Computed values

When VMnCo₂ (No. 225) is calculated with GGA-PBE, the calculated E_g is 0.00 eV.